First-principles data

- layer of atomic H on the Si-terminated C54-TiSi2(111) surface, axes a < b < c, 10.3 H atoms/nm²: r2SCAN+rVV10 on rescaled rev-vdW-DF2 geometries (remark: the same calculation in rev-vdW-DF2 missed its lab check on pure metals; the clean surface is partly reconstructed; the layer reconstructs the surface, and other reconstructions may be lower) mean adsorption energy per H atom (H taken from gaseous ½ H2, negative if exothermic) -0.20 eV
- layer of atomic H on the Rh(111) surface, 10.6 hydrogen atoms per square nanometer: BEEF-vdW on rescaled rev-vdW-DF2 geometries (remark: the same calculation in rev-vdW-DF2 missed its lab check on pure metals) mean adsorption energy per H atom (H taken from gaseous ½ H2, negative if exothermic) -0.29 eV